Calculated properties

Compound	Space group	Method	Remark	Magnetic moment [μB per atom]
Cd2Au2S3	F222	r²SCAN	-	0.0
MoVS4F	C2/m, no. 12	r2SCAN+rVV10	the magnetic order is undecided	0.2
aluminum phosphate (AlPO4)	P-6m2, no. 187	SCAN	-	0.0
GaVSi2	P-1, no. 2	r²SCAN	the magnetic order is undecided	0.0